DFT (LDA) gives MgSb₂F₈ in C2/m, no. 12 (remark: doubtful: it relaxed to a cell whose proportions differ from the given one's by over 8%) a formation energy of -2.7 eV atom⁻¹.